First-principles data

amorphous HfO2 on an amorphous InGaZnO4 substrate, model's only O atom bonded to two Ga and one Hf in the amorphous InGaZnO4 in a stack | PBEsol on HSE06 geometries (remark: atoms' shifts narrowly missed their lab check; one small model of the interface) | initial-state O 1s binding-energy shift (relative to the mean line inside the amorphous InGaZnO4) -0.15 eV
an adlayer of iPr-amd on Ni/Si-terminated NiSi(111), 1.54 nm² cell, iPr-amd: N,N'-diisopropylacetamidinate | optB88-vdW//rev-vdW-DF2 (remark: not checked against measurements) | mean formation energy per adsorbate (0.6 per nm², against CH4(g), NH3(g) and H2(g)) 4.41 eV | mean formation energy per adsorbate (1.3 per nm², against CH4(g), NH3(g) and H2(g)) 4.52 eV | mean formation energy per adsorbate (1.9 per nm², against CH4(g), NH3(g) and H2(g)) 4.90 eV | mean formation energy per adsorbate (2.6 per nm², against CH4(g), NH3(g) and H2(g)) 5.57 eV
monoclinic HfO2(001) between TaN(001) electrodes, Hf atom (bonded to 5 O at 1.94 to 2.17 Å; 2.9 Å into the monoclinic HfO2(001) from the electrode's outer plane) in a stack | LAK ΔSCF on r²SCAN geometries (remark: atoms' shifts narrowly missed their lab check; one small model of the interface; the stack has a lower, rebuilt form; a final state screened by an electron from the metal, up to 1 eV under the poorly screened one; the oxide's binding energies are probably too high) | difference of the Hf 4f binding energy from that of gaseous HfF4 (the solid's counted from the Fermi level, and the gas's from the vacuum level) -8.62 eV
the reaction Mo(PhEt)2(g) + 16 H2O(g) → Mo(s) + 16 CO(g) + 26 H2(g), PhEt: ethylbenzene | rev-vdW-DF2 (remark: this method missed its lab check, putting depositions too far uphill) | electronic reaction energy 27.68 eV | reaction free energy with each gas at 1 bar (200 °C) 6.20 eV | reaction free energy with each gas at 1 bar (300 °C) 2.88 eV | reaction free energy with each gas at 1 bar (400 °C) -0.48 eV